Computed values

crystal & symmetry & theory & remark & formation energy [eV per atom] \\
\hline
hexagonal ordered Zr0.5Ti0.5N & #187 & DFT-PBE & doubtful: it includes the strain energy of another functional's geometry & -1.6 \\